With GGA-PBEsol, we obtain for the band of the Si-O stretch of OH bonded to Si (mixed with the motion of the slab's own bonds; bend of OH bonded to Si; the 2nd highest in wavenumber of 3 such; 2 modes per cell) at the reacting site after the step O-H* + HfCl4 → O-HfCl3* + HCl on α-quartz SiO2(10-10) with 7.6 vicinal silanols per nm² (cell area 1.3 nm²) (remark: not checked against measurements; the product may have lower forms; less sure, as it couples to atoms that were held) an absolute IR intensity A per cell (E-field perpendicular to the surface) of 89 km/mol.
Calculations on an O atom (in C5HF4O2; bonded to C, and to 3 Ti of the surface; one of 2 alike) of reacted hexafluoroacetylacetone (enol) (split into C5HF4O2 (on Ti), 2 × F (on Ti) and H (on Ti)) on adsorbate-free Ti(0001) (surface coverage 0.84 nm⁻²) with r²SCAN+rVV10 (remark: other products may be lower) yield an interatomic distance between bonded O and C atoms of 1.38 angstrom, a shortest O(adsorbate)–Ti(surface) bond length of 2.05 angstrom, a maximum bond length r_max(O–Ti_surf) of 2.17 angstrom and a height relative to the topmost heavy atom of the surface before adsorption of 1.3 angstrom.
Calculations on the reaction Zr-O + H2 → Zr-H + H-O of one molecule with one Zr-O bond in Zr2Al2O7 in non-crystalline form (breaking one 2 Å bond picked to give a low-energy product, where the target Zr has 6 bonds to O and the outgoing O has 3 to Zr, the breaking one meeting the others at 103° and 126°) with r²SCAN+rVV10 (remark: a learned potential made the glass; other bonds change too) yield a zero-point shift in the energy of the molecular precursor state at the bond (free gas and empty glass as reference) of 0.20 eV.
With r²SCAN on r²SCAN+rVV10 geometries, we obtain for a Cl atom (in Cl5W; bonded to W, and to Al of the surface; Cl-W 2.87 Å, Cl-surface Al 2.23 Å) of reacted WCl6 (split into Cl5OW (with O from the slab, on Al) and Cl (on Al)) on bare α-Al2O3(0001) (coverage 0.73 per nm²) (remark: other products may be lower) a Bader charge on Cl in the ground state of -0.78 e, a Cl Bader charge (core-hole state, incl. hole charge) of -0.01 e and a Bader electron gain ΔN of the adsorbate in response to core ionization (overestimates the transferred charge) of 0.20.
With HSE, we obtain for the Al–La complex (Al_Hf–La_Hf) in polar orthorhombic HfO2 (Pca21) (lowest-energy configuration for each charge state) (remark: not checked against measurements) a V_rel (q = -2, EF = VBM) of 10.1 Å3, a relaxation volume at charge -2, Fermi level at the bottom of the conduction band of 7.3 Å3, a strain derivative of the defect formation energy, dE_f/dε, for biaxial tension in the (001) plane, q = -2, EF at the VBM of -171 meV/% and a formation energy change per unit tensile strain under [100] uniaxial stress, q = -2, EF at the valence band maximum of -10 meV/%.
With LAK on r²SCAN geometries, we obtain for an O atom (bonded to 3 Ga; 3.37 Å from the defect) at an O vacancy (charge +2; the missing O was bonded to 2 Ga and 1 Zn; nearest metals Ga at 3.0 Å, Zn at 3.0 Å, Ga at 3.0 Å, Ga at 3.0 Å and Ga at 3.7 Å) in amorphous ternary oxide containing gallium and zinc in a mole ratio of 1 to 1 (remark: such values missed their lab check; a learned potential made the glass; includes a lasting rearrangement of the glass) a NQCC C_Q for ¹⁷O of 5.20 MHz.
With DD-r²SCAN, we obtain for the F–Ga complex (F_O–Ga_Mg) in MgO (Fm-3m) (lowest-energy configuration for each charge state) (remark: the pair may not be bound; not checked against measurements) a (2+/0) charge transition level above the VBM of 6.09 eV, a pressure dependence of the (+2/0) level above EV, d(ET − EV)/dP of 26 meV/GPa and a d[EC − ε(+2/0)]/dP of 38 meV/GPa.
Calculations on N on C's site next to interstitial N in 4H-SiC (P63mc) (4H polytype, charge +1, Cs symmetry, atom: the defect's N nearest to C, with 1 C and 2 Si as neighbours) with r²SCAN yield an on-site IFC along the stiffest principal axis (rest of the lattice fixed) of 48.2 eV/Å², a second-largest eigenvalue of the single-atom Hessian (all other atoms frozen) of 47.6 eV/Å² and a minimum principal value of the onsite force-constant tensor Φii (all other atoms clamped) of 5.92 eV/Å².
Calculations on an additional He atom in a-MoN (in one cell, at the most stable site, with nearby atoms N 2.21, N 2.28, N 2.30, N 2.36, N 2.41, N 2.46, Mo 2.60, Mo 2.65, Mo 2.74, Mo 2.79, Mo 2.82, Mo 2.85, Mo 3.04 Å away, without zero-point energy) with RPBE on rescaled r²SCAN geometries (remark: not checked against measurements; a learned potential made the glass) yield a solution energy of helium at the most stable site per atom, w.r.t. He gas of 1.23 eV.
With harmonic transition-state theory on r²SCAN+rVV10//rev-vdW-DF2, we obtain for the reaction Ru(dmbd)(CO)3* → Ru(CH3C(CH2)C(CH2)CH2)(CO)3* + H* on Ru(10-15) precovered with 5.9 O per nm² (1.69 nm² cell, dmbd: 2,3-dimethylbutadiene) (remark: the same calculation in rev-vdW-DF2 missed its lab check on clean surfaces' barriers; the barrier may be too high, as the path starts above the reactants' lowest state; the layer rearranges into a higher form than its reference, and a lower one may exist; the search may have missed a lower arrangement of the layer; may be too fast, as any rise to the separated fragments isn't counted) a log10 of the forward rate constant in s⁻¹ at 200 °C of 1.0, a log10 of the forward rate constant in s⁻¹ at 300 °C of 3.1, a log10 of the forward rate constant in s⁻¹ at 400 °C of 4.5 and a log10 of the reactive sticking probability at 300 °C, assuming no blocking by the layer of 0.0.
With r²SCAN+rVV10 with HSE06 band edges, we obtain for an interstitial Zn atom (Zn_i) in Ge4SSe3 (P-1) (chemically ordered alloy) (remark: a lower state may be missing) a ZPL energy for hole capture by the +1 charge state of 0.77 eV.
With binary-encounter-Bethe (BEB) theory on G0W0 levels//ωB97X-D3(BJ), we obtain for gaseous SiH2(OH) (name: dihydrido(hydroxo)silicon) (remark: not checked against measurements) an electron energy at which the ionization cross section peaks of 71 eV.
Calculations on a Ga atom (bonded to 4 O at 1.81 to 1.91 Å) (the higher in coupling of 2 such) in amorphous ternary oxide containing gallium and zinc in a mole ratio of 2 to 1 (quenched, defect-free, sample ID 7) with LAK on r²SCAN geometries (remark: such values missed their lab check; a learned potential made the glass) yield a ⁷¹Ga quadrupolar coupling constant C_Q of 15.2 MHz.
Calculations on an O atom (bonded to 4 Zn at 1.88 to 1.98 Å) in amorphous ternary oxide containing indium and zinc in a mole ratio of 1 to 3 (quenched, defect-free, sample ID 6) with LAK on r²SCAN geometries (remark: such values missed their lab check; a learned potential made the glass) yield a NQCC C_Q for ¹⁷O of 1.00 MHz.
With r²SCAN+rVV10//rev-vdW-DF2, we obtain for the surface step CCHCC* → CHCC* + C* over Al/Cu-terminated θ-CuAl2(101) (remark: not checked against measurements; the surface itself rearranges) an energy of reaction with all species adsorbed separately of -0.10 eV.
Calculations on an adsorbed Ti monomer on Rh(111) stretched biaxially by 3% with r²SCAN+rVV10 (remark: not checked against measurements; the slab's magnetism may be an artefact) yield a lowest hopping diffusion barrier of 0.314 eV.